DFT results

InGaZnO4 (amorphous), Ga atom (bonded to 4 O; to 5 O without the defect; 2.45 Å from the defect) at an O vacancy holding one H (charge +1; as H on metal; the missing O was bonded to 2 Ga and 1 Zn; nearest metals Zn at 2.2 Å, Ga at 2.2 Å, Ga at 2.4 Å, Zn at 2.8 Å and Ga at 3.2 Å)
functional: HSE06 on r²SCAN geometries
remark: such values missed their lab check; a learned potential made the glass
gallium-71 quadrupolar coupling C_Q: 9.3 MHz